| Compound | Space group | System | Functional | Remark | Result |
|---|---|---|---|---|---|
| monoclinic Ca1 I4 Sr1 | P2/m | Br_I center (next to 1 Ca and 2 Sr), 1/16 substitution | r²SCAN+D3(BJ) | - | cell length a 6.992 angstrom; lattice parameter b 4.594 angstrom; cell length c 7.987 angstrom; average distance from the dopant site to its 3 nearest neighbors 3.009 angstrom; atomic volume change ΔΩ/Ω_0 -0.849 % |
| (001)-oriented cotunnite PbCl2 surface | Pnma | thickness t = 10.0 Å | HSE06 hybrid DFT | - | mean nearest-neighbor separation 2.781 angstrom; film thickness t from the outermost nuclear positions 8.569 angstrom; separation of the closest pair of atoms 2.643 angstrom |
| orthorhombic Cu1 O3 Si1 | Pmma | Cr_Cu center, 1/6 substitution | r²SCAN+rVV10 | not the ground state | substitution energy -2.0 eV |
| orthorhombic Al1 K2 Li1 P2 | Ibam | - | WC | - | electron effective mass m* 0.52 m0 |